Simulation summary

We ran r²SCAN on Ti3B3N (space group Cmcm) and found that its formation energy per atom is -1.3 eV/atom.